formula & method & remark & reaction energy at infinite separation of the adsorbed species [eV] \\
\hline
reaction Mo(N(CH3)2)4(NH2)* → Mo(N(CH3)2)4(NH)* + H* on Mo/N-terminated β-Mo2N(001) & rev-vdW-DF2 & this method puts whole depositions too far uphill & -0.48 \\